Computed values

Ba3UTe7 (barium uranium telluride) (space group Imm2, No. 44)
functional: HSE06 hybrid DFT
computed band gap: 0.64 eV